Computed values

La1 P3 Si1 (space group P2$_{1}$, #4) by r2SCAN => average volume per atom 22.2 A^3/atom
F6 Sn1 Yb2 (space group R-3m, #166) by r2SCAN => average volume per atom 17.2 A^3/atom